First-principles data

SiH₂Cl adsorbate on tetragonal WSi₂(112) (Si termination) precovered with CH₃ at 4.8 nm⁻², A = 1.24 nm²
functional: RPBE//rev-vdW-DF2
remark: the same calculation in rev-vdW-DF2 missed its lab check on clean surfaces; the surface itself rearranges; the layer rearranges into a higher form than its reference, and a lower one may exist
ΔEf (vs. SiH₄(g), HCl(g), H₂(g)): 0.36 eV
ΔE_ads relative to the clean surface (positive = weaker adsorption): 1.57 eV

zinc-blende gallium(III) arsenide in F4̄3m, vacancy-mediated Se diffusion on the As sublattice, path: the lowest for long-range travel, charge +2
functional: r2SCAN
remark: the pair may not be bound; a rival form or path lies close; this method missed its lab check
energy barrier to migration with the cell volume changed hydrostatically by -1.5%: 2.330 eV
energy barrier to migration with the cell volume changed hydrostatically by +1.5%: 2.202 eV
lowest migration barrier over all orientations under -2% biaxial strain in the (001) plane: 2.075 eV
lowest migration barrier over all orientations under +2% biaxial strain in the (001) plane: 2.027 eV
Em under [110] uniaxial stress at -1% strain (most favourable orientation): 2.280 eV
Em under [110] uniaxial stress at +1% strain (most favourable orientation): 2.185 eV